Relaxed structures from a DFT study of these cases:
- the reaction Mg* + F* + CH3SH(g) → Mg(SCH3)* + HF(g) at a top Mg atom (originally bonded to 5 F) on MgF2(110)
- the reaction Mg(SCH3)* + F* → Mg vacancy + MgF(SCH3)(g) at a top Mg atom (originally bonded to 5 F) on MgF2(110)
- the reaction Mg* + 2 F* → Mg vacancy + MgF2(g) at a top Mg atom (originally bonded to 5 F) on MgF2(110)
- the reaction Mg* + 2 F* + CH3SH(g) → Mg vacancy + MgF(SCH3)(g) + HF(g) at a top Mg atom (originally bonded to 5 F) on MgF2(110)
- the vacancy left by removing a top Mg atom (originally bonded to 5 F) and 2 F on MgF2(110)
- the etch reaction MgF2(s) + CH3SH(g) → MgF(SCH3)(g) + HF(g) of bulk MgF2 (P42/mnm)
- a top Mg atom (originally bonded to 5 F) carrying 1 SCH3 (the surface has 1 F fewer) on MgF2(110)

They can include metastable forms and reference structures, such as a clean host or a free molecule. Learned potentials proposed many of the starting structures, and made any amorphous part.

A slab (1 C, 95 F, 3 H, 48 Mg and 1 S atoms), relaxed in r2SCAN+rVV10 with the first 40 atoms held:
148
Lattice="13.0206 0 0 6.5103 12.1487 0 0 0 30" pbc="T T F"
F 0.002 -0.001 6
F 6.512 -0.001 6
F 6.512 3.036 6
F 13.023 3.036 6
F 6.512 6.074 6
F 13.022 6.073 6
F 6.512 9.111 6
F 13.022 9.111 6
Mg 6.51 1.518 7.135
Mg 13.02 1.518 7.135
Mg 6.51 4.555 7.135
Mg 13.02 4.555 7.135
Mg 6.51 7.592 7.135
Mg 13.02 7.592 7.135
Mg 6.51 10.629 7.135
Mg 13.02 10.629 7.135
F 2.028 1.517 7.167
F 4.482 1.518 7.162
F 8.538 1.517 7.167
F 10.992 1.518 7.162
F 4.481 4.555 7.162
F 8.538 4.554 7.167
F 10.992 4.554 7.162
F 15.048 4.555 7.167
F 4.481 7.592 7.163
F 8.538 7.591 7.167
F 10.992 7.591 7.162
F 15.048 7.592 7.167
F 8.538 10.629 7.167
F 10.992 10.629 7.162
F 15.048 10.629 7.167
F 17.503 10.629 7.162
Mg 3.255 -0.001 7.346
Mg 9.765 -0.001 7.346
Mg 3.255 3.036 7.346
Mg 9.765 3.036 7.346
Mg 3.255 6.074 7.346
Mg 9.765 6.073 7.346
Mg 9.765 9.11 7.346
Mg 16.275 9.111 7.346
F 6.506 0.002 8.549
F 6.506 6.069 8.548
F 13.008 6.072 8.548
F 6.49 9.108 8.547
F 12.998 9.114 8.544
F 6.504 3.035 8.562
F 13.004 3.035 8.551
F 19.519 12.147 8.55
F 3.289 0.01 9.258
F 9.785 0.006 9.262
F 3.297 3.037 9.272
F 9.788 3.036 9.262
F 3.294 6.06 9.254
F 9.782 6.066 9.261
F 9.797 9.101 9.255
F 16.309 9.126 9.251
Mg 0.026 0.002 10.534
F 1.309 1.52 10.497
F 7.824 1.522 10.522
Mg 9.782 1.52 10.536
Mg 13.043 3.035 10.538
F 7.822 4.545 10.525
F 14.33 4.548 10.493
Mg 9.781 4.552 10.536
Mg 6.534 6.079 10.52
Mg 13.048 6.07 10.531
F 7.822 7.603 10.486
Mg 9.775 7.585 10.535
F 14.32 7.608 10.468
Mg 16.277 7.603 10.499
Mg 6.516 9.112 10.527
Mg 13.024 9.108 10.522
F 7.813 10.617 10.484
Mg 9.769 10.623 10.514
F 14.332 10.617 10.488
Mg 16.286 10.638 10.535
Mg 13.043 12.14 10.523
Mg 3.267 1.525 10.569
F 5.236 1.515 10.594
F 11.737 1.517 10.57
Mg 6.527 3.032 10.554
Mg 3.269 4.548 10.573
F 5.238 4.556 10.594
F 11.736 4.554 10.569
F 5.221 7.587 10.561
F 11.731 7.578 10.564
F 11.732 10.632 10.56
F 18.243 10.641 10.567
F 9.743 0.008 11.817
F 3.209 3.032 11.847
F 9.755 3.036 11.819
F 9.737 6.064 11.816
F 16.157 6.128 11.761
F 9.757 9.104 11.802
F 16.27 9.115 11.794
F 9.687 12.11 11.781
F 0.101 0.011 12.523
F 13.098 3.038 12.53
F 6.676 6.125 12.496
F 13.12 6.057 12.52
F 6.571 9.125 12.512
F 13.076 9.085 12.506
F 13.176 12.092 12.498
F 6.646 3.016 12.602
F 4.553 4.71 13.418
F 4.589 1.41 13.522
Mg 9.793 0.002 13.73
Mg 9.837 3.036 13.726
Mg 9.771 6.063 13.728
Mg 16.268 6.1 13.661
Mg 9.816 9.106 13.713
Mg 16.33 9.117 13.704
Mg 9.788 12.143 13.686
Mg 3.468 3.059 13.82
F 4.522 7.594 13.835
F 11.04 10.626 13.838
Mg 6.552 1.414 13.893
F 11.04 1.504 13.86
Mg 13.111 1.528 13.945
Mg 13.1 4.543 13.946
Mg 6.493 4.619 13.851
F 11.029 4.57 13.865
Mg 6.548 7.622 13.915
F 11.026 7.568 13.854
Mg 13.052 7.569 13.926
F 15.08 7.623 13.936
Mg 6.556 10.642 13.932
F 8.582 10.614 13.943
Mg 13.067 10.576 13.909
F 15.1 10.613 13.94
F 17.55 10.645 13.858
F 2.147 1.55 14.018
F 8.573 1.547 14.022
F 8.55 4.515 14.016
F 15.156 4.541 14.028
F 8.578 7.602 13.964
F 6.509 6.093 15.048
F 0.034 0.005 15.073
F 12.985 3.035 15.083
F 13.044 6.064 15.072
F 6.493 9.122 15.068
F 12.999 9.081 15.065
F 13.076 12.077 15.053
S 5.527 3.003 15.579
H 6.265 4.753 17.075
C 6.051 3.693 17.179
H 6.936 3.161 17.521
H 5.25 3.542 17.897

A slab (1 C, 95 F, 3 H, 48 Mg and 1 S atoms), relaxed in r2SCAN+rVV10 with the first 40 atoms held:
148
Lattice="13.0206 0 0 6.5103 12.1487 0 0 0 30" pbc="T T F"
F 0.002 -0.001 6
F 6.512 -0.001 6
F 6.512 3.036 6
F 13.023 3.036 6
F 6.512 6.074 6
F 13.022 6.073 6
F 6.512 9.111 6
F 13.022 9.111 6
Mg 6.51 1.518 7.135
Mg 13.02 1.518 7.135
Mg 6.51 4.555 7.135
Mg 13.02 4.555 7.135
Mg 6.51 7.592 7.135
Mg 13.02 7.592 7.135
Mg 6.51 10.629 7.135
Mg 13.02 10.629 7.135
F 2.028 1.517 7.167
F 4.482 1.518 7.162
F 8.538 1.517 7.167
F 10.992 1.518 7.162
F 4.481 4.555 7.162
F 8.538 4.554 7.167
F 10.992 4.554 7.162
F 15.048 4.555 7.167
F 4.481 7.592 7.163
F 8.538 7.591 7.167
F 10.992 7.591 7.162
F 15.048 7.592 7.167
F 8.538 10.629 7.167
F 10.992 10.629 7.162
F 15.048 10.629 7.167
F 17.503 10.629 7.162
Mg 3.255 -0.001 7.346
Mg 9.765 -0.001 7.346
Mg 3.255 3.036 7.346
Mg 9.765 3.036 7.346
Mg 3.255 6.074 7.346
Mg 9.765 6.073 7.346
Mg 9.765 9.11 7.346
Mg 16.275 9.111 7.346
F 6.506 0.003 8.549
F 6.507 6.069 8.548
F 13.007 6.072 8.548
F 6.49 9.108 8.547
F 12.997 9.114 8.544
F 6.504 3.035 8.562
F 13.003 3.035 8.551
F 19.519 12.147 8.55
F 3.29 0.01 9.258
F 9.785 0.006 9.261
F 3.298 3.037 9.273
F 9.788 3.036 9.262
F 3.295 6.06 9.254
F 9.783 6.066 9.261
F 9.798 9.101 9.255
F 16.31 9.126 9.251
Mg 0.027 0.002 10.534
F 1.31 1.521 10.497
F 7.824 1.522 10.521
Mg 9.782 1.521 10.536
Mg 13.044 3.036 10.539
F 7.822 4.544 10.524
F 14.33 4.548 10.493
Mg 9.781 4.552 10.535
Mg 6.535 6.079 10.52
Mg 13.049 6.07 10.531
F 7.822 7.603 10.485
Mg 9.775 7.585 10.534
F 14.32 7.608 10.466
Mg 16.277 7.604 10.498
Mg 6.517 9.113 10.527
Mg 13.024 9.108 10.522
F 7.814 10.617 10.483
Mg 9.769 10.623 10.514
F 14.333 10.618 10.487
Mg 16.286 10.638 10.534
Mg 13.044 12.14 10.522
Mg 3.268 1.525 10.57
F 5.237 1.514 10.594
F 11.737 1.518 10.571
Mg 6.527 3.032 10.552
Mg 3.269 4.548 10.575
F 5.239 4.555 10.594
F 11.736 4.555 10.57
F 5.221 7.587 10.562
F 11.731 7.578 10.565
F 11.732 10.631 10.561
F 18.244 10.641 10.568
F 9.743 0.008 11.817
F 3.21 3.031 11.848
F 9.754 3.036 11.819
F 9.736 6.064 11.816
F 16.155 6.13 11.76
F 9.755 9.103 11.801
F 16.27 9.116 11.793
F 9.687 12.11 11.782
F 0.102 0.012 12.523
F 13.099 3.038 12.531
F 6.679 6.124 12.495
F 13.121 6.057 12.521
F 6.574 9.126 12.513
F 13.078 9.085 12.506
F 13.178 12.092 12.497
F 6.647 3.016 12.603
F 4.554 4.714 13.413
F 4.592 1.408 13.521
Mg 9.794 0.003 13.73
Mg 9.836 3.036 13.726
Mg 9.77 6.062 13.728
Mg 16.268 6.102 13.66
Mg 9.816 9.106 13.712
Mg 16.329 9.117 13.703
Mg 9.789 12.143 13.687
Mg 3.473 3.061 13.824
Mg 6.49 4.616 13.847
F 4.522 7.596 13.833
F 11.04 10.626 13.836
Mg 6.554 1.414 13.89
F 11.04 1.505 13.86
Mg 13.113 1.528 13.945
Mg 13.101 4.543 13.947
F 11.028 4.57 13.866
Mg 6.548 7.621 13.913
F 11.026 7.567 13.852
Mg 13.052 7.57 13.927
F 15.08 7.624 13.939
Mg 6.556 10.642 13.933
F 8.583 10.614 13.945
Mg 13.067 10.576 13.908
F 15.1 10.615 13.941
F 17.551 10.645 13.859
F 2.148 1.55 14.019
F 8.573 1.547 14.023
F 8.548 4.514 14.018
F 15.158 4.543 14.03
F 8.578 7.601 13.966
F 6.503 6.091 15.045
F 0.032 0.006 15.073
F 12.986 3.035 15.084
F 13.043 6.063 15.073
F 6.496 9.121 15.068
F 12.997 9.082 15.065
F 13.076 12.078 15.052
S 5.509 2.998 15.581
H 6.196 4.801 17.039
C 6.001 3.74 17.17
H 6.891 3.235 17.536
H 5.193 3.591 17.882

A slab (1 C, 95 F, 3 H, 48 Mg and 1 S atoms), relaxed in r2SCAN+rVV10 with the first 40 atoms held:
148
Lattice="13.0206 0 0 6.5103 12.1487 0 0 0 30" pbc="T T F"
F 0.002 -0.001 6
F 6.512 -0.001 6
F 6.512 3.036 6
F 13.023 3.036 6
F 6.512 6.074 6
F 13.022 6.073 6
F 6.512 9.111 6
F 13.022 9.111 6
Mg 6.51 1.518 7.135
Mg 13.02 1.518 7.135
Mg 6.51 4.555 7.135
Mg 13.02 4.555 7.135
Mg 6.51 7.592 7.135
Mg 13.02 7.592 7.135
Mg 6.51 10.629 7.135
Mg 13.02 10.629 7.135
F 2.028 1.517 7.167
F 4.482 1.518 7.162
F 8.538 1.517 7.167
F 10.992 1.518 7.162
F 4.481 4.555 7.162
F 8.538 4.554 7.167
F 10.992 4.554 7.162
F 15.048 4.555 7.167
F 4.481 7.592 7.163
F 8.538 7.591 7.167
F 10.992 7.591 7.162
F 15.048 7.592 7.167
F 8.538 10.629 7.167
F 10.992 10.629 7.162
F 15.048 10.629 7.167
F 17.503 10.629 7.162
Mg 3.255 -0.001 7.346
Mg 9.765 -0.001 7.346
Mg 3.255 3.036 7.346
Mg 9.765 3.036 7.346
Mg 3.255 6.074 7.346
Mg 9.765 6.073 7.346
Mg 9.765 9.11 7.346
Mg 16.275 9.111 7.346
F 6.48 0 8.547
F 12.994 0.001 8.547
F 6.501 3.035 8.54
F 6.498 6.076 8.537
F 6.496 9.11 8.543
F 13.011 3.041 8.559
F 13.006 6.071 8.561
F 13.006 9.106 8.553
F 9.811 0.01 9.25
F 9.805 3.04 9.257
F 3.291 3.054 9.272
F 3.297 6.065 9.288
F 9.809 6.073 9.257
F 9.806 9.106 9.255
F 16.31 9.094 9.255
F 9.804 12.146 9.252
Mg 0.005 0.001 10.53
F 1.299 1.503 10.484
Mg 3.254 1.514 10.52
F 7.826 1.499 10.455
Mg 9.779 1.522 10.527
Mg 6.546 3.025 10.506
F 7.832 4.557 10.467
Mg 9.786 4.556 10.528
F 14.345 4.565 10.523
Mg 6.543 6.078 10.497
F 7.832 7.6 10.46
Mg 9.787 7.591 10.527
F 14.334 7.582 10.511
Mg 6.537 9.121 10.515
Mg 13.05 9.106 10.538
F 7.822 10.642 10.464
Mg 9.775 10.623 10.519
F 14.323 10.639 10.464
Mg 16.279 10.637 10.498
Mg 13.027 12.144 10.529
F 5.221 1.525 10.581
F 11.736 1.535 10.59
Mg 13.059 3.042 10.551
F 5.251 4.549 10.574
Mg 3.286 4.561 10.618
F 11.742 4.553 10.596
Mg 13.051 6.07 10.555
F 5.24 7.598 10.59
F 11.742 7.586 10.591
Mg 16.29 7.583 10.575
F 11.733 10.616 10.578
F 18.242 10.627 10.566
F 9.728 0.002 11.791
F 3.13 2.975 11.821
F 9.7 3.041 11.802
F 9.724 6.076 11.803
F 9.712 9.107 11.802
F 16.189 9.162 11.767
F 9.739 12.126 11.79
F 16.283 6.1 11.899
F 6.733 2.973 12.477
F 6.712 6.104 12.48
F 13.137 9.105 12.525
F 6.698 9.156 12.491
F 6.584 12.146 12.517
F 13.114 12.131 12.515
F 13.147 3.062 12.555
F 13.122 6.047 12.561
F 4.613 4.404 13.309
F 4.611 7.869 13.575
Mg 9.797 0.019 13.7
Mg 3.416 2.914 13.733
Mg 9.756 3.038 13.71
Mg 9.835 6.085 13.709
Mg 9.771 9.092 13.712
Mg 16.234 9.176 13.667
Mg 9.781 12.091 13.696
F 4.568 1.39 13.797
F 11.013 1.526 13.765
Mg 6.523 4.522 13.781
F 10.978 4.532 13.768
Mg 3.797 6.153 13.848
Mg 6.556 7.645 13.837
F 11.026 7.626 13.77
F 11.023 10.591 13.85
F 17.527 10.654 13.845
Mg 6.564 1.486 13.926
Mg 13.052 1.521 13.925
Mg 13.124 7.573 13.945
Mg 6.529 10.638 13.936
Mg 13.043 10.616 13.938
F 2.075 1.448 13.958
F 8.573 1.525 14.024
F 8.535 4.605 14.032
Mg 12.959 4.557 13.986
F 8.559 7.539 14.041
F 15.176 7.617 14.014
F 8.562 10.603 13.976
F 15.062 10.689 13.953
F 5.814 6.071 14.8
F 6.378 3.067 14.993
S 15.317 4.614 14.988
F 12.979 0.006 15.071
F 12.769 3.002 15.093
F 12.697 6.103 15.094
F 6.533 9.092 15.058
F 13.038 9.096 15.075
F 13.012 12.134 15.083
C 14.893 4.537 16.753
H 14.346 3.615 16.922
H 14.255 5.389 16.972
H 2.784 4.567 17.343

A slab (1 C, 95 F, 3 H, 48 Mg and 1 S atoms), relaxed in r2SCAN+rVV10 with the first 40 atoms held:
148
Lattice="13.0206 0 0 6.5103 12.1487 0 0 0 30" pbc="T T F"
F 0.002 -0.001 6
F 6.512 -0.001 6
F 6.512 3.036 6
F 13.023 3.036 6
F 6.512 6.074 6
F 13.022 6.073 6
F 6.512 9.111 6
F 13.022 9.111 6
Mg 6.51 1.518 7.135
Mg 13.02 1.518 7.135
Mg 6.51 4.555 7.135
Mg 13.02 4.555 7.135
Mg 6.51 7.592 7.135
Mg 13.02 7.592 7.135
Mg 6.51 10.629 7.135
Mg 13.02 10.629 7.135
F 2.028 1.517 7.167
F 4.482 1.518 7.162
F 8.538 1.517 7.167
F 10.992 1.518 7.162
F 4.481 4.555 7.162
F 8.538 4.554 7.167
F 10.992 4.554 7.162
F 15.048 4.555 7.167
F 4.481 7.592 7.163
F 8.538 7.591 7.167
F 10.992 7.591 7.162
F 15.048 7.592 7.167
F 8.538 10.629 7.167
F 10.992 10.629 7.162
F 15.048 10.629 7.167
F 17.503 10.629 7.162
Mg 3.255 -0.001 7.346
Mg 9.765 -0.001 7.346
Mg 3.255 3.036 7.346
Mg 9.765 3.036 7.346
Mg 3.255 6.074 7.346
Mg 9.765 6.073 7.346
Mg 9.765 9.11 7.346
Mg 16.275 9.111 7.346
F 6.498 3.038 8.538
F 6.495 6.073 8.543
F 6.483 9.112 8.548
F 12.991 9.112 8.547
F 13.011 12.147 8.539
F 13.011 0.003 8.559
F 13.006 3.034 8.561
F 13.007 6.068 8.552
F 16.322 9.122 9.25
F 3.291 0.017 9.272
F 9.805 0.003 9.257
F 3.297 3.028 9.288
F 9.81 3.036 9.257
F 3.29 6.056 9.255
F 9.806 6.069 9.255
F 9.804 9.109 9.252
F 1.325 1.527 10.523
F 7.832 1.519 10.466
Mg 9.786 1.519 10.527
Mg 6.544 3.041 10.497
F 14.334 4.545 10.511
F 7.832 4.562 10.46
Mg 9.787 4.554 10.527
Mg 6.538 6.084 10.514
Mg 13.05 6.069 10.538
F 7.822 7.605 10.464
Mg 9.775 7.586 10.519
F 14.323 7.602 10.465
Mg 16.278 7.6 10.498
Mg 6.516 9.113 10.531
Mg 13.027 9.106 10.529
F 7.81 10.615 10.484
Mg 9.764 10.625 10.52
F 14.336 10.61 10.456
Mg 16.289 10.634 10.527
Mg 13.056 12.136 10.506
Mg 0.039 0.005 10.551
Mg 3.286 1.524 10.618
F 5.251 1.512 10.574
F 11.743 1.515 10.597
Mg 13.051 3.033 10.556
Mg 3.27 4.546 10.575
F 11.742 4.549 10.591
F 5.241 4.56 10.591
F 5.221 7.59 10.567
F 11.733 7.579 10.577
F 11.731 10.636 10.581
F 18.246 10.647 10.591
F 9.7 0.004 11.802
F 9.724 3.039 11.803
F 9.712 6.07 11.802
F 16.189 6.125 11.766
F 9.739 9.089 11.79
F 16.239 9.114 11.791
F 9.641 12.086 11.821
F 3.261 3.063 11.899
F 6.713 3.066 12.48
F 6.698 6.119 12.491
F 13.139 6.068 12.525
F 6.582 9.108 12.517
F 13.114 9.093 12.515
F 13.243 12.085 12.477
F 0.126 0.025 12.555
F 13.125 3.01 12.561
F 4.613 1.368 13.309
F 4.612 4.832 13.573
Mg 9.757 0 13.71
Mg 9.835 3.048 13.709
Mg 9.771 6.054 13.712
Mg 16.235 6.139 13.666
Mg 9.781 9.054 13.696
Mg 16.308 9.13 13.7
Mg 9.927 12.026 13.733
Mg 6.523 1.485 13.78
F 10.978 1.495 13.767
Mg 3.795 3.117 13.848
Mg 6.557 4.607 13.837
F 11.027 4.588 13.77
F 4.507 7.618 13.846
F 11.023 7.553 13.85
F 11.078 10.501 13.798
F 17.524 10.637 13.767
Mg 13.124 4.536 13.945
Mg 6.53 7.6 13.936
Mg 13.043 7.579 13.937
Mg 6.542 10.633 13.926
Mg 13.074 10.597 13.925
Mg 12.959 1.519 13.986
F 8.536 1.567 14.032
F 8.56 4.502 14.041
F 15.179 4.579 14.015
F 8.563 7.565 13.976
F 15.062 7.652 13.951
F 8.585 10.56 13.957
F 15.082 10.637 14.023
F 5.814 3.034 14.799
F 6.378 0.029 14.992
S 2.297 1.577 14.988
F 12.698 3.066 15.094
F 6.533 6.054 15.058
F 13.04 6.06 15.075
F 6.476 9.117 15.072
F 13.011 9.096 15.083
F 19.279 12.114 15.093
C 1.874 1.502 16.754
H 1.297 0.596 16.917
H 14.284 2.372 16.979
H 2.787 1.499 17.343

A molecule (1 C, 1 F, 3 H, 1 Mg and 1 S atoms), relaxed in r2SCAN+rVV10:
7
pbc="F F F"
Mg -1.655 0.017 -1.204
F -2.744 1.03 -2.122
S -0.229 -1.299 -0.006
C 0.965 -0.102 0.714
H 1.683 -0.687 1.284
H 0.477 0.596 1.391
H 1.504 0.445 -0.056
